Calculated properties

RPBE gives interstitial nitrogen at the coincidence interface joining the (110) face of tetragonal WSi$_{2}$ to the tantalum-terminated (0001) face of TaN in the WC structure (one solute atom per 0.71 nm², matched at 4:9 surface cells, rotated by 0.2°, TaN strained by 3.1% and 2.3%) (remark: the same calculation in r2SCAN missed its lab check; an idealized interface, with no sites tried inside the TaN; the conductor would break within itself first) a Δ(2γ_int) per solute atom in the Rice-Wang model, solute on the TaN fracture surface (negative = embrittling) of -1.79 eV.
r²SCAN+rVV10 predicts that NF$_{3}$ on α-cristobalite SiO$_{2}$(101) with 2.4 trimethylsiloxy and 2.4 OH groups per nm² (coverage 0.61 per nm², intact) (remark: one of several forms of this termination; at best metastable, as a reacted form is lower in r2SCAN+rVV10) has a slab deformation energy of 0.01 eV, an E$_{def}$(adsorbate) of 0.00 eV, an adsorbate-surface interaction energy E$_{int}$ at the adsorbed geometry of -0.32 eV, an E$_{c}$^nl contribution to E$_{ads}$ of -0.24 eV, a ΔZPE of adsorption of 0.02 eV and a top harmonic vibrational wavenumber of the adsorbate of 1033 1/cm.
PBEsol ΔSCF on r²SCAN+rVV10 geometries predicts that a surface Cu atom (bonded to 9 Cu, and to Si of the adsorbate; level with the adsorbate-free surface's top heavy atom; Cu-Cu 2.48 to 2.61 Å, Cu-adsorbate Si 2.27 Å; one of 2 alike) beside intact adsorbed SiCl2 on bare Cu(111) (coverage 1.14 per nm²) (remark: its lab check passed, but had no case like this; at best metastable, as a reacted form is lower) has a Cu 2p3/2 core-electron binding energy (CEBE) from E$_{F}$ on a scale anchored to one measured line of 933.14 eV and a ΔBE(Cu 2p3/2) vs. the substrate peak of 0.33 eV.
HSE06 gives Ni$_{4}$SiY (Cmmm, No. 65) (with the a axis shorter than b) (remark: not checked against measurements; this method has a lower state, which isn't used) a Sharvin conductance per unit area through the (111) plane of 0.619 ×10¹⁵ S/m² and a ⟨G/A⟩ in the ballistic limit, averaged over all plane normals of 0.629 ×10¹⁵ S/m².
r²SCAN+rVV10 gives one Kr atom in amorphous SiBCN with 8% H (modelled as Si28B24N54C8H10) (at one cell's bottleneck, in a ring of 5 Si, 4 B, 1 C and 8 N atoms, centred 1.68 Å from the nearest atom of the undisturbed glass, closest contact Kr to H 1.94 Å, at the transition state) (remark: the glass is a bond-switching model) a net charge on the Kr atom by Bader partitioning of 0.02 e, a displacement of the most displaced atom of the amorphous host of 0.27 Å and a deformation energy of the glass of 0.32 eV.
B2GP-PLYP-D3(BJ)//ωB97X-D3(BJ) predicts that the vapor-phase elimination of atomic O from SeO$_{2}$Cl$_{2}$ to give SeOCl$_{2}$ (remark: not checked against measurements) has a bond dissociation energy at 0 K of 2.13 eV.
harmonic transition-state theory on rev-vdW-DF2 gives the elementary step HCHO* + * → CH$_{2}$* + O* on Ni(111) (remark: this method missed its lab check on barriers) a log10 of the forward rate constant in s⁻¹ at 200 °C of 5.0, a log10 of the forward rate constant in s⁻¹ at 300 °C of 6.4, a log10 of the forward rate constant in s⁻¹ at 400 °C of 7.4, a log10 of the site-normalized backward rate constant in s⁻¹ at unit coverages, 300 °C of 1.1 and a log10 of the reactive sticking coefficient at 300 °C of -2.4.
r2SCAN gives the Ni vacancy on Al/Ni-terminated D513 Ni2Al3(01-11) (ideal cut, lowest-energy termination) (remark: this method missed its lab check on pure metals' adatoms; this ideal face wouldn't be stable in equilibrium) a migration barrier parallel to [100] of 2.08 eV.